First-principles data

According to ωB97M-V//r2SCAN+rVV10, the reaction [C2H3O2]* + Ta(NMe2)5 → NMe2* + [C2H3O2]Ta(NMe2)4 (Ta(NMe2)5 = pentakis(dimethylamido)tantalum) at a full inhibitor layer of acetic acid (bound by AcOH + OH* → C2H3O2* + H2O; 3.4 per nm²), less one molecule per cell, on amorphous SiO2 with 4.1×10¹⁴ OH/cm² (1.45 nm² supercell) (remark: not checked against measurements; an unconfirmed saddle; one patch of a glass that a learned potential made; the slab has a lower form) has a ΔE‡ relative to the separated reactants of 0.37 eV and a reaction barrier from the adsorbed state of 1.27 eV.